First-principles data

At the ωB97M-V/SMD//B3LYP-D4 level, Hf–N bond breaking by OH⁻(aq) in the Hf(OH)$_{3}$-NH$_{2}$ cluster model of an oxidized Hf nitride surface (hydrolytic pathway, 1 M etchant, 3 added explicit waters) (remark: this method missed its lab check; the metal has fewer neighbors than in many solids, so may react far more easily than its film; the metal may hold too few waters; ωB97M-V's barriers on metals are below measured ones) shows a free energy of activation ΔG$_{act}$ (25 °C, max. rise from reactants or any prior minimum) of 47.0 kJ mol⁻¹ and a lg(k/s⁻¹) per bond from Eyring theory at 25 °C and c(etchant) = 1 mol/L of 4.6.